At the DFT-PBEsol level, Cd₂ZnMg₃Te₆ (Cm, #8) shows a mean separation ⟨d⟩ between cadmium and its 4 closest neighbors of 2.819 Å and a mean separation ⟨d⟩ between zinc and its 4 closest neighbors of 2.647 Å.
At the DFT (r2SCAN) level, the (1 0 0) surface plane of AgYTe₂ (P4̄2₁m, #113) (10.4 Å film) shows a theoretical VBM–CBM gap of 0.83 eV.